## AlSr₂AsO₆ in Fm3̄m, no. 225, +2% uniaxial strain along [111]
DFT-r2SCAN results
static dielectric constant: 18.6

## CaHOF in R3m, no. 160, -0.8% biaxial strain in the (0001) plane
DFT-PBEsol results
static dielectric constant: 5.6